First-principles data

Task: estimate the r2SCAN result for SrInCuS$_{2}$Se [Cmcm, #63].
Answer: D$_{calc}$ 5.118 g/cc, average nearest-neighbour interatomic distance 2.525 Å, unit-cell edge length a 3.940 Å, length of lattice vector b 13.00 Å, length of lattice vector c 10.36 Å and average of the 6 shortest interatomic distances from the In site 2.712 Å

Task: estimate the optB88-vdW+SOC result for Cr$_{2}$Ru$_{3}$Sn [P4/mmm, #123].
Answer: total magnetic moment per atom 0.5 Bohr magnetons per atom

Task: estimate the r2SCAN result for PdZnC$_{4}$N$_{4}$ [P4$_{2}$/mcm, #132] (P = 3 GPa).
Answer: mean atomic volume 17 Å³/atom

Task: estimate the PBEsol result for BaGa$_{2}$GeO$_{6}$ [R$\bar{3}$, #148] (R$\bar{3}$ site ordering, fraction of unlike pairs = 67%).
Answer: mean atomic volume 14 Å³/atom

Q: What does mTASK give for Pt$_{3}$Co$_{5}$Pd$_{2}$ [P3m1, #156] (keeping the Fe$_{3}$Co$_{5}$Pd$_{2}$ lattice)?
A: The calculated band-gap energy is 0.0 eV.

Q: What does r2SCAN give for Sc$_{4}$SiS$_{4}$ [Cc, #9]?
A: The mean radius of the first coordination shell around the scandium site is 2.828 Å.

Task: estimate the OFR2 result for PtTe$_{2}$ (platinum ditelluride) [P$\bar{3}$m1, #164] (+1% (0001) biaxial strain).
Answer: average DOS within approximately ±0.2 eV of the Fermi level 0.419 states/eV per atom, total energy per atom referenced to zero strain 2.553 meV per atom and average in-plane normal stress (+ tensile, − compressive) 1.641 GPa

Q: What does MGGAC give for C26H18Se2 [P-1] (at 2 GPa) (remark: doubtful)?
A: The m$_{h}$* (harmonic average over directions) is 2.863 m0.

Q: What does HSE06 give for Ag$_{3}$AuIn$_{8}$ [Ibam, #72] (remark: doubtful: it includes the strain energy of another functional's geometry)?
A: The E$_{form}$ is -0.1 eV/atom.

Q: What does PET-OMAD-S (machine-learned potential) give for Sn$_{7}$C$_{3}$ [Cm, #8]?
A: The Hill shear modulus is 11.06 GPa, the modulus of elasticity (Hill average) is 30.71 GPa, the isotropic Poisson ratio (VRH) is 0.389, the v$_{L}$ (polycrystal) is 3.155 km/s, the shear sound speed (polycrystalline) is 1.345 km/s and the Debye temperature Θ$_{D}$ from the average sound velocity is 157.9 K.

Task: estimate the r²SCAN+rVV10 result for HgSnSeTe [Amm2, #38].
Answer: average DOS within approximately ±0.2 eV of the Fermi level 0.344 states/eV per atom and mean carrier speed at the Fermi energy 10.38 10⁵ m/s

Task: estimate the PBEsol result for RhCo$_{3}$ [P$\bar{6}$m2, #187].
Answer: total magnetic moment per atom 1.4 Bohr magnetons per atom